Calculated properties

[LAK on r²SCAN geometries] amorphous InGaZnO_x (In/Ga/Zn molar ratio 2/1/2), O atom (bonded to 3 In and 1 Zn; 2.68 Å from the defect) at interstitial H (charge -1; as H on metal; nearest metals In at 1.9 Å, In at 2.0 Å, Zn at 3.1 Å, Zn at 3.2 Å and In at 3.3 Å) (remark: such values missed their lab check; a learned potential made the glass; the structure isn't a minimum in HSE06; usually not the lowest form at this charge): C_Q (e²qQ/h) of ¹⁷O = 3.71 MHz